A Zn atom (with a share of the trapped electrons; neighbours O at 1.90 and 1.94 Å; nearest metal Ga at 2.57 Å; 1.44 Å from the defect) at an O vacancy (charge 0; the missing O was bonded to 1 In, 1 Ga and 1 Zn; nearest metals Zn at 1.4 Å, Ga at 1.7 Å, In at 1.9 Å, Zn at 2.8 Å and Zn at 3.4 Å) in InGaZnO4 (amorphous, low density, 5.53 g/cm³) was studied in HSE06 on r²SCAN geometries (remark: such values missed their lab check; a learned potential made the glass), where its ⁶⁷Zn quadrupole coupling constant (C_Q) equals 46.8 MHz and its asymmetry ηQ of the quadrupole coupling tensor equals 0.15.